freestanding corundum-type Al2O3 (α phase, R-3c) nanosheet with (01-12) faces and a thickness of 8 cation layers, each surface loses 1 O per 24 Å² cell and gains 2 F per O lost, hkl referred to a 4.8 × 4.8 × 13.0 Å cell by r²SCAN+rVV10 (remark: not checked against measurements) → surface stress along the cell's 4.75 Å edge (positive if tensile) 1.37 N/m, surface stress perpendicular to the cell's 4.75 Å edge (positive if tensile) 2.24 N/m, magnitude of the shear surface stress along the cell's 4.75 Å edge 0.01 N/m